Simulation summary

the aqueous cleavage of the Si-Ge bond of SiH2(OH)-GeH3 (a cluster model of SiGe) by NH2O⁻, 3 further explicit waters, etchant at 1 mol/L, associative path; PBE0-D3(BJ)/SMD//B3LYP-D4 (remark: this method missed its lab check; the change with temperature is unreliable; ωB97M-V's barriers for Ge and SiGe are far above those from measured etch rates); log10(k_Eyring/s⁻¹) per bond at 80 °C with 1 mol/L etchant 7.7
hydroxylated monoclinic ZrO2(001), with 7.5 bridging OH per nm², reaction O-Hf(C5H5)(NMe2)2* + H2O → O-Hf(C5H5)(NMe2)(OH)* + HNMe2 (co-reactant's ligand exchange; following O-H* + HfCp(NMe2)3 → O-Hf(C5H5)(NMe2)2* + HNMe2; the grafted Hf is bonded to two O and one OH of the surface), 1.07 nm² cell; rev-vdW-DF2//r²SCAN+rVV10 (remark: r2SCAN+rVV10 missed its lab check on barriers; a higher saddle may lie on the way; the barrier may be largely the molecule's release from another site; the saddle may be that of another motion); Ea, largest rise from a local minimum to a saddle point 0.98 eV; TS energy vs. separated reactants 0.15 eV; ΔE‡_rev, largest rise from a minimum to a saddle 0.71 eV
polar orthorhombic (Pca21) ZrO2 with C on 1.56% of the anion sites and compensating vacancies on 1.56% of the O sites, stress-free, Zr32CO62 cell, single domain, axis 1 the long one and 3 along the polarization as counted from fluorite; r²SCAN+rVV10; clamped-ion contribution to the piezoelectric constant e33 0.61 C/m²; internal-strain term of e33 -1.81 C/m²; clamped-ion elastic constant C33 435 GPa
hydrolysis of the Si–N bond in the silicon nitride cluster model Si(NH₂)₂(OH)-NHSiH₃ by water in aqueous solution, +6 explicit H2O, pure H2O, associative; ωB97M-V/C-PCM//B3LYP-D4 (remark: this method missed its lab check; the change with temperature is unreliable; ωB97M-V's Si-N barriers are far below those from measured etch rates); log10(k_Eyring/s⁻¹) per bond at 80 °C in pure water 2.8; log10(k_Eyring/s⁻¹) per bond at 160 °C in pure water 2.7
bare hexagonal La2O3(0001), band of the Hf-O stretch of O bonded to Hf and two La (one mode per cell) at the reacting site after the step HfCl4 → HfCl3* + Cl*, 1.2 nm² cell; GGA-PBEsol (remark: such values missed their lab check in r2SCAN+rVV10; other bonds also changed, which the equation doesn't show; the product may have lower forms); harmonic frequency ω 684 1/cm
low quartz (silicon(IV) oxide), Si-site Ge neighboring Si-site Sn, net spin moment: 1 μB for charge -1, 0 μB for charge -2; HISS + one-dimensional multiphonon theory with HSE06 coupling (remark: the same atoms are lower as another defect; the repulsion is overstated; such values missed their lab check badly, and real capture can be far faster); electron-capture cross section of the -1 charge state at 300 K, direct multiphonon process 4.1e-18 cm²
B-niobia, Nb-site Ir; HSE06 hybrid DFT; highest thermodynamically stable charge state 4 e; minimum stable charge state -2 e
EtSH adsorbed on GaAs(110), with one OH on each top Ga and one H on each top As, coverage 0.74 per nm², reacted: split into C2H5S (on Ga) and H (on O), 1 S-H bond opened; RPBE-D3//r²SCAN+rVV10 (remark: not checked against measurements; the surface is metastable, as it has a lower form; other products may be lower); ΔE_ads, reactive, from the gas phase (exothermic < 0) -0.66 eV
lone Mn adatom at a square-microfaceted A step on Hf(0001); RPBE (remark: the same calculation in r2SCAN+rVV10 missed its lab check on barriers; functionals disagree on its spin; the slab's magnetism may be an artefact); upper-terrace diffusion barrier (hopping) 0.054 eV; activation energy for step descent via the exchange mechanism, starting at the upper edge 0.868 eV; Ehrlich-Schwoebel (ES) barrier, exchange mechanism, as descent saddle minus terrace saddle 0.832 eV
titanium trialuminide (I4/mmm), added Ti atom, on the Al sublattice, displacing the host Al, D0_22 type; r²SCAN + defect scattering theory (remark: not checked against measurements; a host atom left its site as it relaxed); isotropic average of the dilute-limit defect resistivity per at.% 32.9 μΩ cm per at.%; Δρ0,a/c in the dilute limit 32.4 μΩ cm per at.%; residual resistivity increase per at.% of defects along [001], dilute limit 34.0 μΩ cm per at.%
4H-carborundum, Si-site Mg neighboring C-site S, 4H, charge 0, sites Si[4 C, 1.88–1.89 Å] and C[4 Si, 1.89 Å]; r2SCAN meta-GGA (remark: such values missed their lab check); initial-state C 1s BE shift vs. the perfect crystal (avg. of 3 atoms, 2.4 Å from defect center) -1.28 eV; initial-state Si 2p BE shift vs. the perfect crystal (avg. of 3 atoms, 2.8 Å from defect center) 0.64 eV; initial-state C 1s BE shift vs. the perfect crystal (avg. of 4 atoms, 3.3 Å from defect center) 0.23 eV; initial-state Si 2p BE shift vs. the perfect crystal (avg. of 3 atoms, 3.7 Å from defect center) -0.31 eV; initial-state shift in C 1s core-electron binding energy (ΔCEBE) from its perfect-crystal value, for a single atom 3.8 Å from the defect center 0.08 eV; initial-state shift in C 1s core-electron binding energy (ΔCEBE) from its perfect-crystal value, for a single atom 4.2 Å from the defect center 0.32 eV
elementary step N₂H₄* + I* → NH₂NH* + HI* on Cu(111); r²SCAN+rVV10//rev-vdW-DF2 (remark: not checked against measurements); ΔE_rxn (species adsorbed separately) 1.74 eV
Langmuir–Hinshelwood step H₂* + F* → HF* + H* on the (111) surface of Rh precovered with 11.9 F per nm², simulation cell of 1.01 nm² in the surface plane; optB88-vdW//rev-vdW-DF2 (remark: the same calculation in rev-vdW-DF2 missed its lab check on clean surfaces' barriers; an adsorbed state may be short-lived); reverse Ea relative to isolated adsorbed products 1.86 eV
a-In–Ga–Zn–O with cation ratio In:Ga:Zn = 10:1:1, O atom (neighbours In at 2.05 Å (which has 6 O), In at 2.10 Å (5 O), In at 2.10 Å (5 O); 2.07 Å from the defect) at an O vacancy (charge +2; the missing O was bonded to 3 In; nearest metals In at 1.8 Å, In at 2.4 Å, In at 2.5 Å, In at 3.2 Å and In at 3.3 Å); LAK with a full core hole on r²SCAN geometries (remark: such values missed their lab check; a learned potential made the glass); oxygen K-edge absorption threshold shift ΔE relative to the same atom in the absence of the defect -0.42 eV; O K-edge XAS centroid shift vs. the same atom in the defect-free structure 0.72 eV
one H atom on free-standing graphene with a four-atom hole (one C and its three neighbours); HSE06-D3(BJ) on r²SCAN+rVV10 geometries (remark: barely checked against measurements); adsorption energy at the most favorable site (isolated-atom reference, positive if exothermic) 2.79 eV; deepest-site energy referenced to half the gas-phase H₂ energy, negative if favorable -0.53 eV; ΔE vs a pristine-sheet adatom (deepest site) -2.01 eV
HBr-adsorbed anatase TiO₂(001) (3.1 HBr/nm², initially bare), lateral cell area of 1.28 nm²; r²SCAN+rVV10 (remark: a rebuilt layer, which a real surface needn't reach; from a provisional projection; the starting surface has a lower form); mean ICOHP in the starting surface of the oxygen–titanium back bonds that remain intact, surface O subsequently bonded to 1 added H -7.91 eV; mean ICOHP per intact O–Ti back bond in the modified surface, surface O carrying 1 added H -6.86 eV